Simulation summary

crystal, symmetry, case, method, remark, result
"surface-fluorinated wurtzite ZnO(10-10), θ(F) = 11.9 nm⁻²", -, "reaction Zn* + F* + Si(CH3)3(OCH3)(g) → Zn(OCH3)* + SiF(CH3)3(g) at a top Zn atom (originally bonded to 4 F and 1 O), A = 1.34 nm² per surface cell", HSE06-D3(BJ)//r2SCAN+rVV10, "not checked against measurements; the surface is metastable, as it has a lower form", reaction energy of the ligand's uptake -0.57 eV
polar orthorhombic (Pca21) Hf0.5Zr0.5O2 with Bi on 12.5% of the cation sites and compensating vacancies on 3.12% of the O sites, -, "stress-free, one quasi-random Hf14Zr14Bi4O62 cell", r2SCAN+rVV10, -, volume per cation site 34.71 Å³; mean polar displacement of the anions from their fluorite sites 0.250 Å
hydroxylated (-111) face of monoclinic-phase HfO2 bearing 2.3 terminal and 2.3 bridging OH groups per square nanometer, -, "surface Hf atom (bonded to 6 O, and to F of the adsorbate; 1.6 Å below the adsorbate-free surface's top heavy atom; one of 2 alike) beside intact adsorbed WF6, coverage = 0.76/nm2", r2SCAN ΔSCF on r2SCAN+rVV10 geometries, "its lab check passed, but had no case like this; less sure for a transition metal in a compound", core-level Hf 4f7/2 binding-energy shift (relative to the substrate's own line) 0.30 eV; initial-state part of the Hf 4f7/2 shift (relative to the substrate's own line) 0.10 eV; final-state (screening) part of the Hf 4f7/2 shift (relative to the substrate's own line) 0.20 eV
bare molybdenum(110), -, "MoO2Cl2 adsorbed on a full inhibitor layer of N,N-dimethylaniline (bound by PhNMe2 → C8H10N* + ½ H2; 2.0 per nm²), less one molecule per cell,, slab cell with a surface area of 1.54 nm²", optB88-vdW//r2SCAN+rVV10, not checked against measurements, molecular adsorption energy (negative if bound) -4.27 eV
appearance of F⁺ from gaseous MnF3 under electron impact (co-products: MnF2 + 2 e⁻), -, -, CCSD(T)//ωB97X-D3(BJ), not checked against measurements, thermochemical threshold energy at 0 K 20.38 eV
NiAl, Pm-3m, "step along [1-10] on the (110) surface, unreconstructed, one layer high, from the vicinal (3 3 -1) surface with terraces 8.6 Å wide, lowest-energy edge termination in PBEsol at midway chemical potentials, whose least coordinated atom is Al with 7 neighbours, with 0.5 more Al atoms per period than the crystal and its terraces would have", DFT (PBEsol), -, "lowering of the step energy by relaxation (per period) 41 meV; number of missing neighbours per period (within 2.98 Å, beyond the terraces') 4; step period 4.05 Å; step height 2.02 Å"
bare RuAl (110) substrate, -, "O atom (in CO; bonded to C) of reacted Mo(CO)6 (split into C5MoO5 (on Al and Ru) and CO (on Al and Ru)), coverage = 1.00/nm2", PBEsol ΔSCF on r2SCAN+rVV10 geometries, "its lab check passed, but had no case like this; other products may be lower", "core-level O 1s binding energy (from the Fermi level, calibrated to one measured line) 530.86 eV"
surface reaction WOF4* + Zn* ⟶ WOF3* + ZnF* on the W(110) slab, -, -, harmonic transition-state theory on r2SCAN+rVV10//rev-vdW-DF2, "the same calculation in rev-vdW-DF2 missed its lab check on barriers; only an estimate, as no saddle converged", "log10 of the backward rate constant in s⁻¹ (300 °C, per site at unit coverages) 8.2"
"SiO2 (amorphous, Si-CH3 coverage 4.1 nm⁻²)", -, "etch step (*O)2Si(CH3)2 + HF(g) + H2O(g) → (*O)2SiF(CH3) + CH4(g) + H2O(g) (HF replacing CH3, with H2O as the proton's relay), Si site, starting coordination 2 O (1.64, 1.65 Å) + 2 C (1.84, 1.85 Å), rupture of the 1.85 Å bond, lateral cell area 1.45 nm²", r2SCAN+rVV10, may include the release of crowding strain; one patch of a glass that a learned potential made; one site of one small amorphous model, zero-point correction to the reaction energy (from the separated reactants to the separated products) 0.04 eV
a-Si3N4 surface bearing 4.3 NH2 groups and 4.3 NH groups per nm², -, "reaction [CH3O3S]* + HfCl4 → Cl* + [CH3O3S]HfCl3 at a full inhibitor layer of methanesulfonic acid (bound by MeSO3H + NH2* → CH3SO3* + NH3; 3.4 per nm²), less one molecule per cell,, 1.16 nm² surface unit cell, gas-phase pressure of 10 Pa", transition-state theory on HSE06-D3(BJ)//r2SCAN+rVV10, not checked against measurements; its edge-sharing tetrahedra may be unusually reactive; one patch of a glass that a learned potential made; the slab has a lower form; with estimated vibrations, "log10 of the net rate per site in s⁻¹, ignoring competing reactions (150 °C) -10.3; log10 of the net rate per site in s⁻¹, ignoring competing reactions (250 °C) -6.6; log10 of the net rate per site in s⁻¹, ignoring competing reactions (350 °C) -5.7"
amorphous Al2O3 with 7.2×10¹⁴ OH/cm², -, "reaction [C5H7O2]* + Mo(MeCp)(CO)2(NO) → [C5H7O2]Mo(MeCp)(CO)(NO)* + CO (Mo(MeCp)(CO)2(NO) = dicarbonyl(methylcyclopentadienyl)(nitrosyl)molybdenum) at a full inhibitor layer of acetylacetone (enol) (bound by Hacac + OH* → C5H7O2* + H2O; 3.6 per nm²), less one molecule per cell,, slab cell with a surface area of 1.11 nm²", r2SCAN+rVV10, not checked against measurements; an unconfirmed saddle; one patch of a glass that a learned potential made; the slab has a lower form, transition-state energy (relative to the separated reactants) 1.85 eV; activation barrier (from the adsorbed state) 2.52 eV
wurtzite AlN carrying Mg on the cation sublattice at 4.17% site occupancy and O on the anion sublattice at 4.17% site occupancy, -, "zero pressure, one Al46Mg2N46O2 SQS", r2SCAN+rVV10, -, longitudinal sound speed along c at open circuit 10.99 km/s
decomposition of surface-bound AlHI2 to surface-bound AlHI and iodine adatom on Cu(111), -, -, harmonic transition-state theory on rev-vdW-DF2, this method missed its lab check on barriers; an adsorbate has partly split, "log10 of the backward rate constant in s⁻¹ (300 °C, per site at unit coverages) 11.9"
atomic H adsorbed on Al-terminated θ-CuAl2(001) precovered with 9.6 Cl per nm², -, lateral cell area: 1.46 nm², optB88-vdW//rev-vdW-DF2, the same calculation in rev-vdW-DF2 missed its lab check on clean surfaces; the surface itself rearranges; the layer has a lower arrangement that the search missed; may include a further rebuilding of the surface, formation energy (against H2(g)) -0.30 eV; change in adsorption energy from the clean surface (positive if weaker) -0.16 eV
H substituting for one Al atom at a depth of 2.5 Å in Al/Sc-terminated Al3Sc(111), -, "H sits at the side of the vacancy, whose formation is included", r2SCAN+rVV10 on rescaled rev-vdW-DF2 geometries, "the same calculation in rev-vdW-DF2 missed its lab check on pure metals; metastable, as the impurity lies lower away from the site", "substitution energy (H taken from gaseous ½ H2, Al returned to solid Al) 1.62 eV; segregation energy (from the like site 4.9 Å deep, negative if this site is favored) -0.06 eV"
Hf2Si2O5N2 in non-crystalline form, -, "reaction Si-O + HF → Si-F + H-O of one molecule with one Si-O bond, at one 1.64 Å bond picked for a low transition state and for a low product, with the attacked Si bonded to 3 O and 1 N, and the leaving O to 1 Si and 2 Hf at angles of 90° and 138° to the bond", transition-state theory on r2SCAN+rVV10, "not checked against measurements; a learned potential made the glass; other bonds change too; the search is unsure in glasses with a metal; rough, as the saddle's unstable mode wasn't resolved; the attacked bond doesn't fully break; no tunnelling or back reaction", "log10 of the rate constant in s⁻¹ (once the molecule is beside the bond, 400 °C) 12.0; log10 of the rate per bond in s⁻¹ (in equilibrium with the gas at 1 bar, 400 °C) 9.0; log10 of the rate constant in s⁻¹ (once the molecule is beside the bond, 900 °C) 12.2; log10 of the rate per bond in s⁻¹ (in equilibrium with the gas at 1 bar, 900 °C) 7.5"
"wurtzite AlN with In on 8.33% of the cation sites, with the dopants filling adjacent basal planes in turn", -, "stress-free, Al44In4N48 cell, single domain", DFT (PBEsol), the same calculation in r2SCAN+rVV10 missed its lab check, "piezoelectric constant d33 5.8 pm/V; piezoelectric constant d31 -2.5 pm/V; piezoelectric constant d15 -3.6 pm/V; piezoelectric constant d33,f of a clamped film (along c) 4.25 pm/V"
gaseous ZnMe(vinyl), -, name: methyl(vinyl)zinc, PBE0-D3(BJ)//ωB97X-D3(BJ), not checked against measurements, vertical ionization energy 9.27 eV; adiabatic ionization energy 8.78 eV
amorphous In-Ga-Zn-O (In:Ga:Zn = 3:1:2), -, "O atom (bonded to 1 In, 1 Ga and 1 Zn; 2.58 Å from the defect) at an O vacancy holding one H (charge +1; as H on metal; the missing O was bonded to 3 In and 1 Ga; nearest metals In at 2.0 Å, In at 2.2 Å, In at 2.3 Å, Ga at 2.8 Å and Zn at 3.2 Å)", HSE06 on r2SCAN geometries, such values missed their lab check; a learned potential made the glass, quadrupole coupling C_Q of ¹⁷O 4.75 MHz
gas-phase reaction PI2 → PI + I, -, -, a collision-limit estimate on ωB97M(2)//PBE0-D3(BJ), not checked against measurements, log10 of an upper bound on the high-pressure rate constant in s⁻¹ (200 °C) -5.9; log10 of an upper bound on the high-pressure rate constant in s⁻¹ (300 °C) -2.2; log10 of an upper bound on the high-pressure rate constant in s⁻¹ (400 °C) 0.5
"one Bi adatom on unsupported graphene with a hexagonal hexavacancy, one whole carbon ring taken out", -, -, HSE06+rVV10 on r2SCAN+rVV10 geometries, the same calculation in r2SCAN+rVV10 missed its lab check, "binding energy (at its deepest site, against the free atom, positive if bound) 5.70 eV; energy relative to an adatom on the pristine sheet (at its deepest site) -5.51 eV"
O vacancy in the vicinity of the a-InGaZn4O7/a-Al2O3 interface, -, 1.9 Å from interface 1 on the amorphous Al2O3 side, HSE06 hybrid DFT, one site in one model; one charge is only metastable; a lower structure may be missing; this method missed its lab check, transition level above valence band of amorphous InGaZn4O7 (+2/0) 4.01 eV
gas-phase reaction CH3CH2OH + Si(NH2)(OSiH3)3 → NH3 + Si(OSiH3)3(OCH2CH3), -, second reactant: a molecular model of an amino group on oxide; surface modeled: silicon oxynitride, PW6B95-D3(BJ)//ωB97X-D3(BJ), not checked against measurements, "activation enthalpy at 298 K (from separated reactants, singlet path) 56.6 kJ/mol"
gaseous Si(NEtMe)(OMe)2⁺, -, cation of: (ethylmethylamido)dimethoxosilicon, ωB97M-V//ωB97X-D3(BJ), -, ground-state spin multiplicity 1